We ran r²SCAN on Mg4TiZn5 [P4/mmm] (remark: metallic, and in good metals electrons carry most of the heat) and found that its K/G is 2.10, its longitudinal wave velocity is 4.82 km s⁻¹, its transverse speed of sound is 2.60 km s⁻¹, its average sound speed v_avg is 2.91 km s⁻¹, its Debye temperature θD is 338 K and its κ_min is 0.85 W m-1 K-1.

When Al9La5 [R-3m] is calculated with r²SCAN (remark: metallic, and in good metals electrons carry most of the heat), the K/G is 1.58, the longitudinal wave velocity is 5.04 km s⁻¹, the transverse speed of sound is 2.96 km s⁻¹, the average sound speed v_avg is 3.28 km s⁻¹, the Debye temperature θD is 340 K and the κ_min is 0.74 W m-1 K-1.

We ran r²SCAN on La3Sn3Y2 [P6_3/mcm] (remark: metallic, and in good metals electrons carry most of the heat) and found that its K/G is 1.57, its longitudinal wave velocity is 3.94 km s⁻¹, its transverse speed of sound is 2.31 km s⁻¹, its average sound speed v_avg is 2.56 km s⁻¹, its Debye temperature θD is 240 K and its κ_min is 0.47 W m-1 K-1.

We ran r²SCAN on zinc tantalate (ZnTa2O6) [P321] and found that its K/G is 2.16, its longitudinal wave velocity is 6.38 km s⁻¹, its transverse speed of sound is 3.41 km s⁻¹, its average sound speed v_avg is 3.81 km s⁻¹, its Debye temperature θD is 509 K and its κ_min is 1.5 W m-1 K-1.

We ran r²SCAN+rVV10 on SnGe2As3 [C2/m] and found that its K/G is 1.49, its longitudinal wave velocity is 3.40 km s⁻¹, its transverse speed of sound is 2.02 km s⁻¹, its average sound speed v_avg is 2.24 km s⁻¹, its Debye temperature θD is 227 K and its κ_min is 0.48 W m-1 K-1.

We ran r²SCAN+U+rVV10 on Ni(H2PO4)2·2H2O [P2_1/c] and found that its K/G is 1.87, its longitudinal wave velocity is 6.02 km s⁻¹, its transverse speed of sound is 3.36 km s⁻¹, its average sound speed v_avg is 3.74 km s⁻¹, its Debye temperature θD is 544 K and its κ_min is 1.7 W m-1 K-1.

We ran r²SCAN on potassium aurate (KAuO2) [Cmcm] and found that its K/G is 2.14, its longitudinal wave velocity is 3.16 km s⁻¹, its transverse speed of sound is 1.70 km s⁻¹, its average sound speed v_avg is 1.90 km s⁻¹, its Debye temperature θD is 211 K and its κ_min is 0.51 W m-1 K-1.

We ran r²SCAN on Ag5LaMg7 [Imm2] (remark: metallic, and in good metals electrons carry most of the heat) and found that its K/G is 2.61, its longitudinal wave velocity is 4.16 km s⁻¹, its transverse speed of sound is 2.09 km s⁻¹, its average sound speed v_avg is 2.35 km s⁻¹, its Debye temperature θD is 254 K and its κ_min is 0.61 W m-1 K-1.

When Ba2Pd4Ge3As [P-4m2] is calculated with r²SCAN (remark: metallic, and in good metals electrons carry most of the heat), the K/G is 2.81, the longitudinal wave velocity is 3.87 km s⁻¹, the transverse speed of sound is 1.90 km s⁻¹, the average sound speed v_avg is 2.13 km s⁻¹, the Debye temperature θD is 229 K and the κ_min is 0.56 W m-1 K-1.

We ran r²SCAN on Ag2Ba8Pt3 [C2/m] (remark: metallic, and in good metals electrons carry most of the heat) and found that its K/G is 2.38, its longitudinal wave velocity is 2.34 km s⁻¹, its transverse speed of sound is 1.22 km s⁻¹, its average sound speed v_avg is 1.36 km s⁻¹, its Debye temperature θD is 115 K and its κ_min is 0.21 W m-1 K-1.

When Cu2Pd4Pt3 [C2/m] is calculated with r²SCAN (remark: metallic, and in good metals electrons carry most of the heat), the K/G is 3.33, the longitudinal wave velocity is 4.47 km s⁻¹, the transverse speed of sound is 2.07 km s⁻¹, the average sound speed v_avg is 2.33 km s⁻¹, the Debye temperature θD is 286 K and the κ_min is 0.81 W m-1 K-1.

We ran r²SCAN on O12Ta2Y5 [C2/m] (remark: metallic, and in good metals electrons carry most of the heat) and found that its K/G is 2.23, its longitudinal wave velocity is 6.35 km s⁻¹, its transverse speed of sound is 3.36 km s⁻¹, its average sound speed v_avg is 3.76 km s⁻¹, its Debye temperature θD is 471 K and its κ_min is 1.3 W m-1 K-1.

We ran r²SCAN+rVV10 on Ca3Mg2Sb4 [C2/m] (remark: metallic, and in good metals electrons carry most of the heat) and found that its K/G is 1.73, its longitudinal wave velocity is 4.06 km s⁻¹, its transverse speed of sound is 2.32 km s⁻¹, its average sound speed v_avg is 2.58 km s⁻¹, its Debye temperature θD is 250 K and its κ_min is 0.52 W m-1 K-1.

We ran r²SCAN on Cr3Fe3GeAs2 [P-62m] (remark: metallic, and in good metals electrons carry most of the heat) and found that its K/G is 1.45, its longitudinal wave velocity is 4.91 km s⁻¹, its transverse speed of sound is 2.94 km s⁻¹, its average sound speed v_avg is 3.26 km s⁻¹, its Debye temperature θD is 400 K and its κ_min is 1.0 W m-1 K-1.

We ran r²SCAN on YAu5 [F-43m] (remark: metallic, and in good metals electrons carry most of the heat) and found that its K/G is 4.80, its longitudinal wave velocity is 3.33 km s⁻¹, its transverse speed of sound is 1.34 km s⁻¹, its average sound speed v_avg is 1.52 km s⁻¹, its Debye temperature θD is 168 K and its κ_min is 0.46 W m-1 K-1.

We ran r²SCAN on Ge3P4 [P-43m] and found that its K/G is 1.32, its longitudinal wave velocity is 5.69 km s⁻¹, its transverse speed of sound is 3.49 km s⁻¹, its average sound speed v_avg is 3.85 km s⁻¹, its Debye temperature θD is 420 K and its κ_min is 0.94 W m-1 K-1.

We ran r²SCAN on Bi3MgPd12 [P4/mmm] (remark: metallic, and in good metals electrons carry most of the heat) and found that its K/G is 3.09, its longitudinal wave velocity is 4.13 km s⁻¹, its transverse speed of sound is 1.96 km s⁻¹, its average sound speed v_avg is 2.21 km s⁻¹, its Debye temperature θD is 257 K and its κ_min is 0.69 W m-1 K-1.

When TmAl3C3 [P63/mmc] is calculated with r²SCAN, the K/G is 1.14, the longitudinal wave velocity is 8.22 km s⁻¹, the transverse speed of sound is 5.23 km s⁻¹, the average sound speed v_avg is 5.75 km s⁻¹, the Debye temperature θD is 744 K and the κ_min is 2.0 W m-1 K-1.

When rhombohedral lithium indium phosphate is calculated with r²SCAN, the K/G is 2.03, the longitudinal wave velocity is 6.58 km s⁻¹, the transverse speed of sound is 3.59 km s⁻¹, the average sound speed v_avg is 4.00 km s⁻¹, the Debye temperature θD is 516 K and the κ_min is 1.4 W m-1 K-1.

When vanadium dioxide (VO2) [P-1] is calculated with r²SCAN+U, the K/G is 1.83, the longitudinal wave velocity is 6.49 km s⁻¹, the transverse speed of sound is 3.65 km s⁻¹, the average sound speed v_avg is 4.06 km s⁻¹, the Debye temperature θD is 531 K and the κ_min is 1.5 W m-1 K-1. Experimentally, VO2.00 (alloy) has a Debye temperature of 700 K (powder, calorimetric, from heat capacity at 150 K, semiconducting phase).

We ran r²SCAN on Ga3Mg3Zn [C2/m] (remark: metallic, and in good metals electrons carry most of the heat) and found that its K/G is 2.56, its longitudinal wave velocity is 4.53 km s⁻¹, its transverse speed of sound is 2.29 km s⁻¹, its average sound speed v_avg is 2.57 km s⁻¹, its Debye temperature θD is 287 K and its κ_min is 0.71 W m-1 K-1.

When Sc4Mg3Pd [P4/mmm] is calculated with r²SCAN (remark: metallic, and in good metals electrons carry most of the heat), the K/G is 2.13, the longitudinal wave velocity is 5.32 km s⁻¹, the transverse speed of sound is 2.86 km s⁻¹, the average sound speed v_avg is 3.19 km s⁻¹, the Debye temperature θD is 340 K and the κ_min is 0.79 W m-1 K-1.

When Sr3Rh4Pb13 [Pm-3n] is calculated with r²SCAN (remark: metallic, and in good metals electrons carry most of the heat), the K/G is 2.43, the longitudinal wave velocity is 3.01 km s⁻¹, the transverse speed of sound is 1.55 km s⁻¹, the average sound speed v_avg is 1.74 km s⁻¹, the Debye temperature θD is 174 K and the κ_min is 0.38 W m-1 K-1.

We ran r²SCAN on Ru2VIn [P4/mmm] (remark: metallic, and in good metals electrons carry most of the heat) and found that its K/G is 2.37, its longitudinal wave velocity is 5.75 km s⁻¹, its transverse speed of sound is 2.99 km s⁻¹, its average sound speed v_avg is 3.34 km s⁻¹, its Debye temperature θD is 404 K and its κ_min is 1.1 W m-1 K-1.